Compound; Space group; Case; Functional; Remark; Result
baddeleyite (zirconia); -; Ge–Sc complex (Ge(Zr)–Sc(Zr)), charge 0, spin 1/2, about C1 symmetry, nucleus: Zr with 7 O at 2.04 to 2.32 Å, 3.68 Å from the atom with the most spin; DD-PBE0 on HSE06 geometries; a lower, rearranged state exists; "quadrupole interaction constant eQV_zz/h for zirconium-91 -30.1 MHz; local spin population from Voronoi analysis -0.001 electrons"
HfZrO4; Pc; F on O's site next to Sc on Hf's site, polar orthorhombic phase, Hf and Zr in alternate (001) planes, charge -1, spin 1/2, on the O site with 2 Hf and 1 Zr at a mean 2.11 Å, about C1 symmetry, nucleus: Zr with 7 O at 2.06 to 2.26 Å, 3.52 Å from the atom with the most spin; DD-PBE0 on HSE06 geometries; not checked against measurements; quadrupole interaction constant eQV_zz/h for zirconium-91 -21.6 MHz